compound, symmetry, case, method, remark, result
SiWO5, C2/c, -, DFT (r2SCAN), -, length of lattice vector a 7.431 Å; cell parameter along the b axis 7.416 Å; unit-cell parameter c 7.341 Å
Ca2Sc2AlZn7, Cmm2, near configuration, DFT (r2SCAN), doubtful, pair interaction energy (negative = attractive) -0.001 eV
Nb3Si2, P4/mbm, "Bi(Si), 1 of 12 replaced", rev-vdW-DF2, doubtful: it includes the strain energy of another functional's geometry, energy of substitution 4.10 eV
TaRh2Al, I4/mmm, "(100) surface, 4.0 Å thick layer", mBEEF, -, surface energy σ 2.40 J/m2
PtTe, R-3m, "Ir(Pt), 1 of 14 replaced", hybrid DFT (HSE06), -, average DOS within approximately ±0.4 eV of the Fermi level 0.386 states/eV per atom
PtPd4, I4/m, "(110) surface, 13.0 Å thick layer", hybrid DFT (HSE06), -, theoretical bandgap energy 0.00 eV
ZrRh3Zn2, P-3m1, "(10-10) surface, 11.3 Å thick layer", DFT (r2SCAN), -, WF 3.95 eV
Mg2Pt4AlSi3, P-4m2, "neutral Si-on-Mg antisite, 40-atom cell", hybrid DFT (HSE06), -, average DOS within approximately ±0.4 eV of the Fermi level 0.329 states/eV per atom